Task: estimate the TASK result for YbFCl (P4/nmm) (at 6 GPa).
Answer: electron band mass 0.46 m_e